First-principles data

We ran r2SCAN+D4 on Bi2HgSe2S2 (R-3m) and found that its calculated density is 7.66 g/cm^3 and its formation energy ΔE_cp relative to the most competing phases is 53 meV atom⁻¹. When PbCoSiO4 (P63) is calculated with r2SCAN+U, the calculated density is 5.83 g/cm^3 and the formation energy ΔE_cp relative to the most competing phases is 9 meV atom⁻¹. When Ta3CrFe4Sb4 (P-43m) is calculated with r2SCAN, the calculated density is 10.52 g/cm^3, the E_coh per atom is 4.76 eV/atom and the electronic DOS g(E_F) is 0.225 per eV per atom. We ran optB88-vdW on Na4Bi2O (P2/m) and found that its calculated density is 5.40 g/cm^3, its formation energy ΔE_cp relative to the most competing phases is 35 meV atom⁻¹ and its electronic DOS g(E_F) is 0.24 per eV per atom. We ran r2SCAN on K14Mg13ZnH16F26 (P-42m) and found that its calculated density is 2.71 g/cm^3, its formation energy ΔE_cp relative to the most competing phases is 39 meV atom⁻¹ and its E_coh per atom is 3.67 eV/atom. We ran r2SCAN on MgSi3C2N2 (Pmn21) and found that its calculated density is 3.20 g/cm^3, its formation energy ΔE_cp relative to the most competing phases is 118 meV atom⁻¹ and its E_coh per atom is 5.78 eV/atom. When CsBaVSe4 (Pnma) is calculated with r2SCAN, the calculated density is 4.38 g/cm^3, the formation energy ΔE_cp relative to the most competing phases is -59 meV atom⁻¹ and the E_coh per atom is 4.00 eV/atom. We ran r2SCAN+rVV10 on K2Sn2O3 (C2/m) and found that its calculated density is 4.23 g/cm^3, its formation energy ΔE_cp relative to the most competing phases is -47 meV atom⁻¹ and its E_coh per atom is 4.11 eV/atom. Experimentally, K2Sn2O3 (rhombohedral, R-3m) has a density of 3.98 g/cm³. When NaAl4W3Re4O27 (Pc) is calculated with r2SCAN, the calculated density is 6.11 g/cm^3, the formation energy ΔE_cp relative to the most competing phases is 46 meV atom⁻¹, the E_coh per atom is 6.06 eV/atom and the electronic DOS g(E_F) is 0.10 per eV per atom. When AuInO2 (R-3m) is calculated with r2SCAN+rVV10, the calculated density is 9.80 g/cm^3, the formation energy ΔE_cp relative to the most competing phases is 38 meV atom⁻¹ and the E_coh per atom is 4.24 eV/atom. We ran optB86b-vdW on NbWO2Cl4 (Cm) and found that its calculated density is 4.77 g/cm^3, its formation energy ΔE_cp relative to the most competing phases is -28 meV atom⁻¹ and its electronic DOS g(E_F) is 0.18 per eV per atom. We ran r2SCAN on ZrRhSn (P-62c) and found that its calculated density is 9.12 g/cm^3, its formation energy ΔE_cp relative to the most competing phases is -32 meV atom⁻¹, its E_coh per atom is 5.64 eV/atom and its electronic DOS g(E_F) is 0.40 per eV per atom. When Mg3Cd4SnTe8 (R3m) is calculated with r2SCAN+rVV10, the calculated density is 4.92 g/cm^3, the formation energy ΔE_cp relative to the most competing phases is 71 meV atom⁻¹ and the E_coh per atom is 2.75 eV/atom. We ran r2SCAN on KSr2BiTi4O12 (P4mm) and found that its calculated density is 5.44 g/cm^3 and its E_coh per atom is 6.04 eV/atom. We ran r2SCAN on SrAgTeF (P4/nmm) and found that its calculated density is 6.24 g/cm^3, its formation energy ΔE_cp relative to the most competing phases is -16 meV atom⁻¹ and its E_coh per atom is 4.11 eV/atom. We ran r2SCAN on Mg2CoRhO6 (R3) and found that its calculated density is 5.29 g/cm^3, its formation energy ΔE_cp relative to the most competing phases is 103 meV atom⁻¹, its E_coh per atom is 4.79 eV/atom and its electronic DOS g(E_F) is 0.43 per eV per atom. We ran r2SCAN on Nd2Cd3Zn3Ge3 (P-62m) and found that its calculated density is 7.66 g/cm^3, its formation energy ΔE_cp relative to the most competing phases is 22 meV atom⁻¹ and its electronic DOS g(E_F) is 0.12 per eV per atom. When K7NaNb8O16F16 (Pm) is calculated with r2SCANh, the calculated density is 3.64 g/cm^3. We ran r2SCAN on BeB2S4 (I-42m) and found that its calculated density is 2.70 g/cm^3 and its E_coh per atom is 4.61 eV/atom. We ran r2SCAN on CoNiBe2 (I4/mmm) and found that its calculated density is 6.60 g/cm^3, its formation energy ΔE_cp relative to the most competing phases is -5 meV atom⁻¹, its E_coh per atom is 4.60 eV/atom and its electronic DOS g(E_F) is 0.33 per eV per atom. When YTaIr2Sb2 (I-42d) is calculated with r2SCAN, the calculated density is 11.61 g/cm^3, the formation energy ΔE_cp relative to the most competing phases is 7 meV atom⁻¹ and the E_coh per atom is 6.12 eV/atom. When Hf3S4 (Amm2) is calculated with r2SCAN, the calculated density is 8.20 g/cm^3, the E_coh per atom is 6.12 eV/atom and the electronic DOS g(E_F) is 0.306 per eV per atom. We ran PBEsol on Ac2MgCd3Al4 (C222) and found that its calculated density is 6.48 g/cm^3, its formation energy ΔE_cp relative to the most competing phases is -7 meV atom⁻¹ and its electronic DOS g(E_F) is 0.30 per eV per atom. When AlSbB2O6 (C2/c) is calculated with rev-vdW-DF2, the calculated density is 4.93 g/cm^3 and the formation energy ΔE_cp relative to the most competing phases is 100 meV atom⁻¹.